DFT results

## HfFeIr2 (P4/mmm)
MACE-MPA-0 (machine-learned potential) results
bulk modulus: 212 GPa

## Y2CoNi3Si4 (P-4m2)
PET-OMat-S (machine-learned potential) results
bulk modulus: 138 GPa